First-principles data

The (10-10) surface plane of NiAs-type vanadium monophosphide (space group P63/mmc) (film thickness 13.4 Å) was studied in rev-vdW-DF2 (remark: doubtful: it includes the strain energy of another functional's geometry), where its E_surf equals 2.0 J/m2.
The (001) surface plane of orthorhombic monostrontium ruthenate (film thickness 5.6 Å) was studied in PBE, where its E_surf equals 1.0 J/m2.
Within PBE, the (10-10) surface plane of trigonal ordered W0.5Mo0.5C (space group P-3m1) (film thickness 10.1 Å) is found to have an E_surf of 2.3 J/m2.
Within RPBE, the (10-10) surface plane of indium(III) nitride (film thickness 12.4 Å) (remark: doubtful: it includes the strain energy of another functional's geometry) is found to have an E_surf of 1.1 J/m2.
The (110) surface plane of tetragonal BaBiClSr (space group P4/mmm) (film thickness 9.9 Å) was studied in PET-OMat-S (machine-learned potential), where its E_surf equals 0.2 J/m2.
The (100) surface plane of tetragonal As2Ga2InP (space group I-4m2) (film thickness 6.1 Å) was studied in PBEsol, where its E_surf equals 0.7 J/m2.
The (010) surface plane of monoclinic AlGaN3Sc (space group C2/c) (film thickness 4.6 Å) was studied in PET-OMAD-S (machine-learned potential), where its E_surf equals 2.1 J/m2.
Within PET-OMAD-S (machine-learned potential), the (10-10) surface plane of hexagonal Mg2Sc (space group P63/mmc) (film thickness 8.3 Å) is found to have an E_surf of 0.9 J/m2.
The (010) surface plane of monoclinic Ca3MnO4 (space group C2/m) (film thickness 5.0 Å) was studied in PBEsol, where its E_surf equals 1.4 J/m2.
The (10-10) surface plane of hexagonal GePdTi (space group P-62m) (film thickness 15.4 Å) was studied in PET-MAD-S 1.6 (machine-learned potential), where its E_surf equals 1.9 J/m2.
Within LDA, the (11-20) surface plane of rhombohedral CaHfNP (space group R3m) (film thickness 7.0 Å) (remark: doubtful: it includes the strain energy of another functional's geometry) is found to have an E_surf of 1.4 J/m2.
The (10-10) surface plane of trigonal CsI2In (space group P-3m1) (film thickness 17.9 Å) was studied in PBE, where its E_surf equals 0.1 J/m2.
The (100) surface plane of tetragonal Al2GaP3 (space group I-4m2) (film thickness 7.8 Å) was studied in LDA (remark: doubtful: it includes the strain energy of another functional's geometry), where its E_surf equals 1.0 J/m2.
Within BLYP+D3, the (100) surface plane of tetragonal ordered Ga0.2Al0.8P (space group I-4m2) (film thickness 3.9 Å) (remark: doubtful: it includes the strain energy of another functional's geometry) is found to have an E_surf of 0.9 J/m2.
Within PBEsol, the (100) surface plane of orthorhombic AsIn3PSb (space group Imm2) (film thickness 8.7 Å) is found to have an E_surf of 0.5 J/m2.
The (11-20) surface of PdZn (space group R-3m) (7.1 Å film) was studied in LDA, where its E_surf equals 1.7 J/m2.
The (11-20) surface of CrN (space group P-6m2) (5.3 Å film) was studied in PBEsol (remark: doubtful), where its E_surf equals 3.0 J/m2.
Within MACE-MPA-0 (machine-learned potential), the (11-20) surface plane of rhombohedral ordered Cd0.5Zn0.5Te (space group R3m) (film thickness 9.0 Å) is found to have an E_surf of 0.2 J/m2.
As measured, SiC (phase not stated) has a mean surface energy of 2.8 J/m² (ceramic). Within PET-OMat-S (machine-learned potential), the (10-10) surface plane of hexagonal carborundum (space group P63/mmc) (film thickness 9.9 Å) is found to have an E_surf of 2.6 J/m2.
The (001) surface plane of NaCl-type scandium monobismuthide (film thickness 14.9 Å) was studied in vdW-DF-cx, where its E_surf equals 0.7 J/m2.
The (11-20) surface of WC-type MoN (space group P-6m2) (4.3 Å film) was studied in PW91 (remark: doubtful: it includes the strain energy of another functional's geometry), where its E_surf equals 2.0 J/m2.
The (10-10) surface of CoNi (space group R-3m) (3.5 Å film) was studied in optB88-vdW, where its E_surf equals 2.9 J/m2.
Within PBE, the (100) surface plane of monoclinic Mo3Nb2 (space group C2/m) (film thickness 19.6 Å) is found to have an E_surf of 2.9 J/m2.
Within PBEsol, the (11-20) surface plane of rhombohedral Cd2S3Se2Zn3 (space group R3m) (film thickness 6.0 Å) is found to have an E_surf of 0.4 J/m2.